First-principles data

We ran PBE on NaCl-type ScAs (+1% (001) biaxial strain) (remark: without LO-TO splitting) and found that its maximum zone-center phonon frequency (no LO-TO splitting) is 237 1/cm.